DFT results

Within r2SCAN+SOC, hexagonal Ti6ZnAs2 (P-62m, No. 189) is found to have a volume of 16 Å³ per atom.
tetragonal Hf2Ni2AlSb (I-42d, No. 122) was studied in DFT-r2SCAN, where its volume equals 18 Å³ per atom.
Within AM05, rhombohedral Li2Pb2PSb (R3m, No. 160) is found to have a volume of 27 Å³ per atom.
Within optB86b-vdW, orthorhombic Hf2O (Pnnm, No. 58) is found to have a volume of 15 Å³ per atom.